DFT results

Experiment gives unstrained CdSe (zincblende, F-43m) a band gap of 1.67 eV. Calculations on zinc-blende CdSe (+2.25% [001]/[110] shear strain) with HSEsol yield a computed energy band gap of 1.3 eV.